Compound & Space group & System & Functional & Remark & Result \\
\hline
polar orthorhombic hafnium oxide & Pca2$_1$ & nearest-neighbor Al$_{Hf}$–Ti$_{Hf}$ pair, in its lowest form at each charge & HSE06 & the pair may not be bound; the supercell may bias an open shell's anisotropy; not checked against measurements & dΔE_f/dε for (001) in-plane biaxial strain (positive in tension), q = -2, ε$_F$ = 0 at the VBM -25 meV/%; strain derivative of the defect formation energy under uniaxial tension along [100], charge state -2, Fermi level at the VBM -23 meV/% \\
Ta & P42/mnm & interstitial S, under 1 bar of S2, if no compound forms & RPBE on rescaled r²SCAN geometries & not checked against measurements; beyond the dilute limit, so only a formal value & log10 of the equilibrium concentration of dissolved S in atoms per host atom at 100 °C 3.9; log10 of the equilibrium concentration of dissolved S in atoms per host atom at 400 °C -0.4 \\
the aqueous oxidation of the Si-H bond of Si(OH)3-H by ClO⁻ & - & 3 further explicit waters, etchant at 1 mol/L, multistep oxidation & LC-ωPBE-D3(BJ)/SMD//B3LYP-D4 & this method missed its lab check; only the oxidant's O transfer was searched, and its Cl transfer may be much faster & ΔG‡ at 25 °C (maximum rise in G from the reactants or any prior minimum) 96.0 kJ/mol; log10 of the Eyring rate constant per bond (s⁻¹) at 25 °C and 1 M etchant -4.0 \\
adsorbate-free 4H-SiC(11$\bar{2}$0) & - & etch step SF6(g) → 4 F (each on 1 Si) + SF2 (on 1 C) (SF6 breaking its S-F bond), 1.07 nm² cell & RPBE//r²SCAN+rVV10 & not checked against measurements & initial-state adsorption energy E$_{ads}$ (negative values indicate binding) 0.20 eV \\
orthorhombic dimolybdenum carbide & Pbcn & Ag diffusing interstitially, axes a < c < b & r²SCAN & not checked against measurements & migration barrier E$_m$ (∥ [001]) 0.73 eV; migration energy for three-dimensional diffusion 1.94 eV; solution energy at the highest saddle point, relative to bulk Ag 7.65 eV \\
a-InGaZnO$_4$ with OH (reconstructed) & - & recoil ejection of OH from the surface, kick along the outward normal to the group OH as a whole, which has 2 O-Zn bonds to the surface and whose O lies 0.61 Å below the highest atom, 1.16 nm² cell at 0 K & r²SCAN+rVV10 on r²SCAN geometries & not checked against measurements; a learned potential made the glass & ΔE for removal of neutral OH to infinity (all atoms frozen) 4.98 eV \\
polar orthorhombic (Pca21) ZrO2 with Sc on 6.25% of the cation sites and W on 3.12% of the cation sites & - & stress-free, one quasi-random Zr29Sc2WO64 cell & HSE06 & not checked against measurements & B$_{VRH}$ 189 GPa; shear modulus (Voigt–Reuss–Hill average) 104 GPa \\
wurtzite GaN & P63mc & Mg on Ga's site next to Mn on Ga's site, charge 0, spin 3/2, about Cs symmetry, nucleus: Ga with 4 N at 1.94 to 1.98 Å, 3.18 Å from the atom with the most spin, mean of 2 alike & r²SCAN on HSE06 geometries & the isotropic part lacks core polarization; in a test radical the isotropic part was over 25% off the all-electron value & isotropic hf interaction constant a of ⁶⁹Ga 35.1 MHz; anisotropic part (A∥ − a$_{iso}$)/2 of the ⁶⁹Ga hyperfine interaction 2.10 MHz \\
V_O near the interface of orthorhombic HfO$_2$ with its (100) face on amorphous SiO$_2$ & - & 5.0 Å into the amorphous SiO2 from interface 1, total charge 0, reaction: Si-Si + H2 → Si-H + H-Si & r²SCAN & one path at one site in one model; may include a change elsewhere in the stack; not checked against measurements & E$_a$ (forward) 2.01 eV; reverse activation energy 2.83 eV; energy of reaction (final minus initial state) -0.82 eV \\
Ir(111) (clean) & - & band of the symmetric C-H stretch of CH3 bonded to C (the lower in wavenumber of 2 such; one mode per cell) at the reacting site before the step ZnEt* → Zn* + Et* (earlier: ZnEt2 dissociates at its bond to Et), 1.0 nm² cell & PBEsol & such values missed their lab check in r2SCAN+rVV10 & vibrational frequency in the harmonic approximation 2839 cm^-1 \\
MgF$_2$(110) & - & reaction Mg* + F* + Zn(C2H5)2(g) → Mg(C2H5)* + ZnF(C2H5)(g) at a top Mg atom (originally bonded to 5 F), 1.58 nm² cell & HSE06-D3(BJ)//r²SCAN+rVV10 & not checked against measurements & reaction energy of the ligand's uptake 2.26 eV \\
non-defective Al-O bond near the SiO$_2$-on-Al$_{0.25}$Ga$_{0.75}$N interface (polar faces) & - & 0.1 Å into the amorphous SiO2 from interface 1, the metal face, (0001), of Al0.25Ga0.75N against SiO2, total charge 0, reaction: Al-O + H2O → Al-OH + H-O & HSE06 & one path at one site in one model; may include a change elsewhere in the stack; not checked against measurements & initial-state energy on the reaction path, measured from the bare neutral site and isolated H$_2$O -2.11 eV; E$_{TS}$ relative to neutral site + H$_2$O(g) 0.24 eV; final-state energy, E$_{FS}$, with the bare neutral site and H$_2$O in the gas phase as the energy zero 0.08 eV \\
wurtzite-phase Al$_{0.67}$Sc$_{0.33}$N (0001) layer between two grounded Ti-terminated TiN (111) contacts & - & 8 cation planes thick, ordered alloy with zigzag chains of the rarer cation, rock-salt TiN strained to fit the film, abrupt single-domain model, with 1/3 H added for each outermost cation at its top interface, polarized toward the top interface, planes counted from the interface that the polarization points away from & r²SCAN+rVV10 & not checked against measurements; the electrode is strained by up to 5.6% & LDOS at E$_F$ (cation plane 1) 0.057 per eV per cation; LDOS at E$_F$ (cation plane 2) 0.0069 per eV per cation; LDOS at E$_F$ (cation plane 3) 0.00074 per eV per cation; LDOS at E$_F$ (cation plane 4) 0.00010 per eV per cation; LDOS at E$_F$ (cation plane 5) 9.8e-05 per eV per cation; LDOS at E$_F$ (cation plane 6) 0.00071 per eV per cation \\
wurtzite aluminum nitride & P6$_3$mc & nearest-neighbor Ge$_{Al}$–Hf$_{Al}$ pair, charge -1, spin 1/2, about Cs symmetry, nucleus: Al with 4 N at 1.88 to 1.90 Å, 5.3 Å from the atom with the most spin, mean of 2 alike & HSE06 & the isotropic part lacks core polarization & smallest-magnitude principal component of A(²⁷Al) 9.24 MHz; aluminum-27 A-tensor principal value ranked second by magnitude 9.27 MHz; principal ²⁷Al hyperfine coupling of largest magnitude 11.4 MHz \\
β-Ga$_2$O$_3$ (C2/m) with 8.33% Re occupancy of the Ga sublattice (N_Re = 3.2×10²¹ cm⁻³) & - & periodic array of neutral dopants, site beside 6 O, at the undoped r2SCAN lattice, no spin-orbit coupling & HSE06 on r²SCAN geometries & not checked against measurements; one dopant per cell can't show mixed charge states & number of mobile carriers per dopant in the bands of the host 0.00 \\
(101) surface of α-cristobalite SiO$_2$ with 4.9 Q³ silanols/nm² & - & gain peak (mostly the C-H stretch of CH2 bonded to two C) in the infrared difference spectrum (after less before, reacting groups only, field normal to the surface, 20 cm-1 line width) of the step O-H* + Ir(MeCp)(chd) → O-Ir(chd)* + MeCpH (chd = 1,3-cyclohexadiene), 1.6 nm² cell & r²SCAN+rVV10 & such values missed their lab check in r2SCAN+rVV10; the product may have lower forms & vibrational frequency in the harmonic approximation 3009 cm^-1 \\
interstitial N at the RuAl(110)/O-terminated α-quartz SiO$_2$(0001) interface & - & one solute atom per 1.26 nm², matched at 10:6 surface cells, rotated by 0°, SiO2 strained by 1.1% and -1% & RPBE & the same calculation in r2SCAN missed its lab check; an idealized interface, with no sites tried inside the SiO2; the partner has distorted; the host has moments that may be an artifact; the interface was relaxed in a higher electronic state; the conductor would break within itself first; the fracture surfaces are metastable; the bare oxygen-rich face may have a lower form & ΔW$_{sep}$ per solute atom (Rice-Wang), solute on the RuAl fracture surface, negative for embrittlement -0.06 eV \\
amorphous indium gallium zinc oxide with an atomic ratio of In:Ga:Zn = 4:1:1 & - & random O atom, defect-free & LAK with a full core hole on r²SCAN geometries & such values missed their lab check; a learned potential made the glass & O K-edge XAS centroid (528–548 eV, 1 eV broadening, calibrated to the measured ZnO peak), averaged over the 3 sites bonded to 2 In and 2 Zn 538.32 eV; centre of gravity of the oxygen K-edge absorption spectrum over 528–548 eV, with 1 eV broadening and calibration to the measured peak of ZnO, averaged across the 6 sites with 3 In as bonded neighbours 538.06 eV; O K-edge XAS centroid (528–548 eV, 1 eV broadening, calibrated to the measured ZnO peak), averaged over the 4 sites bonded to 3 In and 1 Ga 538.50 eV; O K-edge XAS centroid (528–548 eV, 1 eV broadening, calibrated to the measured ZnO peak), averaged over the 12 sites bonded to 3 In and 1 Zn 538.23 eV; centre of gravity of the oxygen K-edge absorption spectrum over 528–548 eV, with 1 eV broadening and calibration to the measured peak of ZnO, averaged across the 8 sites with 4 In as bonded neighbours 538.12 eV; centroid of the O K-edge X-ray absorption spectrum between 528 and 548 eV, broadened by 1 eV, aligned to the experimental peak of ZnO and averaged over the 3 sites where O is coordinated by 1 In, 1 Ga and 1 Zn 538.63 eV \\
zincblende indium phosphide & - & nearest-neighbor P$_{In}$–P$_{In}$ pair, charge -2, atom: In with 4 P at 2.51 to 2.60 Å, 4.1 Å from the defect & HSE06 ΔSCF on r²SCAN geometries & such values missed their lab check, which had only other elements; one k-point can split like atoms by about 0.3 eV & In 3d core-level shift relative to the perfect crystal -0.63 eV \\
isolated Mg adatom at the B-type step (triangular microfacet) on Ti(0001) & - & - & transition-state theory on PBEsol & the same calculation in r2SCAN+rVV10 missed its lab check on barriers; the program warned about an electronic state & interlayer mass-transport rate per path, hopping mechanism, downward, at 25 °C 0.029 s⁻¹; interlayer mass-transport rate per path, hopping mechanism, downward, at 100 °C 19 s⁻¹; interlayer mass-transport rate per path, hopping mechanism, downward, at 250 °C 30000 s⁻¹; interlayer mass-transport rate per path, hopping mechanism, downward, at 400 °C 1.8e+06 s⁻¹ \\
gallium zinc oxide (amorphous, 1 Ga per 5 Zn) & - & O atom (bonded to 4 Zn; 3.87 Å from the defect) at an O vacancy with one H 2.3 Å away (charge -1; as H on metal; the missing O was bonded to 2 Ga and 1 Zn; the metals nearest to the vacant site are Ga at 1.6 Å, Ga at 1.8 Å, Zn at 2.5 Å, Zn at 2.9 Å and Zn at 3.3 Å) & r²SCAN & not checked against measurements; a learned potential made the glass; metals trap two of the electrons, and in HSE06 such forms are almost never as stable as charge +1; without the cell's charged background, about 0.2 eV higher per unit of positive charge; with the core hole its sign may differ & initial-state O 1s core-level binding energy shift relative to the O average in the defect-free film 0.28 eV; O 1s binding energy shift without final-state effects, relative to the same atom in the absence of the defect -0.04 eV \\
amorphous indium gallium zinc oxide with an atomic ratio of In:Ga:Zn = 3:1:1 & - & O atom (bonded to 4 In; 3.43 Å from the defect) at an O vacancy (charge +2; the missing O was bonded to 3 In; nearest metals In at 2.2 Å, In at 2.5 Å, In at 3.1 Å, Ga at 3.5 Å and In at 3.5 Å) & r²SCAN & such values missed their lab check; a learned potential made the glass & electric quadrupole coupling constant C_Q of the O-17 nucleus -1.81 MHz; asymmetry η$_Q$ of the quadrupole coupling tensor 0.72 \\
uncovered Cu(111) surface & - & reaction AlHMe2 → AlMe2* + H* (dissociative adsorption), 0.88 nm² cell & r²SCAN+rVV10 & - & ZPE correction to the adsorption energy of the unreacted adsorbed state 0.02 eV; change in the product's energy relative to the separated reactants on including ZPE 0.01 eV \\
the product complex of the gas-phase protolysis Si(OCH3)3(OH) + H2O → Si(OCH3)2(OH)2 + CH3OH & - & singlet & PBE0-D3(BJ)//ωB97X-D3(BJ) & not checked against measurements & enthalpy relative to the separated reactants at 298 K -32.4 kJ/mol \\
ordered Hf$_{0.5}$Zr$_{0.5}$O$_2$ & Pc & nearest-neighbor F$_{O}$–Ti$_{Hf}$ pair, an ordered alloy, in its lowest form at each charge & HSE06 & not checked against measurements & ΔE^f (q = +1, E$_F$ = E$_v$, hydrostatic, ΔV/V$_0$ = -1.5%) -80 meV; ΔE^f (q = +1, E$_F$ = E$_v$, hydrostatic, ΔV/V$_0$ = +1.5%) 58 meV; change in defect formation energy at -2% biaxial strain in the (001) plane for charge state +1, with the Fermi level at the VBM -168 meV; change in defect formation energy at +2% biaxial strain in the (001) plane for charge state +1, with the Fermi level at the VBM 27 meV; strain-induced shift in formation energy for charge state q = +1 with E$_F$ at the valence band maximum, uniaxial stress along [100], ε = -1% 16 meV; strain-induced shift in formation energy for charge state q = +1 with E$_F$ at the valence band maximum, uniaxial stress along [100], ε = +1% -27 meV \\
amorphous GeSe & - & reaction Ge-Ge + CH3OH → Ge-OCH3 + H-Ge of one molecule with one Ge-Ge bond, at one 2.72 Å bond picked as typical, with the attacked Ge bonded to 2 Se and 1 Ge, and the leaving Ge to 2 Se and 2 Ge at angles of 114°, 115° and 127° to the bond, at the transition state & r²SCAN+rVV10 & a learned potential made the glass & QTAIM charge of the attacked Ge center 0.90 e; net atomic charge of the leaving Ge from Bader analysis 0.54 e; Bader charge of the oxygen from the molecule -1.15 e; net atomic charge of the transferred H from Bader analysis 0.17 e \\
cyclo-C(CH$_3$)(O)CHCCCH adsorption structure on Rh(100) & - & - & optB88-vdW//rev-vdW-DF2 & the same calculation in rev-vdW-DF2 missed its lab check & formation energy (gas-phase references: CH$_4$, H$_2$O, H$_2$) 6.22 eV \\
cubic silicon & Fd$\bar{3}$m & substitutional Mg on the Si site at a perfect screw dislocation, Burgers vector 1/2⟨110⟩, line along ⟨110⟩, core structure: glide set, reconstructed with a double period, one defect per 15.4 Å of line & HSE06 on r²SCAN geometries & not checked against measurements & most stable charge state at the dislocation core with the Fermi level at mid-gap 0.00 e; stable q (bulk site, E$_F$ − E$_V$ = E$_g$/2) -1 e; core-site defect level (0/-1) above bulk E$_v$ 0.79 eV; charge transition level ε(+1/0) in the bulk, relative to the VBM 0.24 eV; charge transition level ε(0/-1) in the bulk, relative to the VBM 0.45 eV; charge transition level ε(-1/-2) in the bulk, relative to the VBM 0.81 eV \\
[NiCl$_4$(H$_2$O)$_2$]⁻(aq) & - & octahedral, doublet & B3LYP-D4/C-PCM with 12 explicit outer waters & - & mean Ni–Cl bond distance 2.284 Å; mean Ni–O(H2O) bond length 2.169 Å; number of solute–outer water hydrogen bonds with the solute as donor 3; number of H-bonds accepted from outer-shell waters 5 \\
gaseous BH2(OSiMe3) & - & name: (trimethylsiloxy)borane & binary-encounter-Bethe (BEB) theory on G0W0 levels//ωB97X-D3(BJ) & not checked against measurements & E(σ$_{max}$) for electron-impact ionization 73 eV \\
tetragonal zirconium silicate & I4$_1$/amd & nearest-neighbor F$_{O}$–V$_{O}$ pair, charge -2, spin 1/2, about Cs symmetry, nucleus: Zr with 6 O at 2.11 to 2.33 Å and 1 F at 2.26 Å, 3.38 Å from the atom with the most spin & r²SCAN on HSE06 geometries & not checked against measurements & C$_Q$(⁹¹Zr) -28.8 MHz \\
CHCC* dissociation into CH* and C2* on the Si/Ti-terminated Ti$_5$Si$_3$(0001) surface & - & - & optB88-vdW//rev-vdW-DF2 & not checked against measurements; the program warned about an electronic state; an adsorbed atom has sunk below the surface & reaction energy relative to isolated adsorbed species, without coadsorbate interactions -1.55 eV \\